Simulation summary

- Sn5SiGe6 (P31m), -1% biaxial strain in the (0001) plane: PET-OMat-S (machine-learned potential) V/N 28 Å³ per atom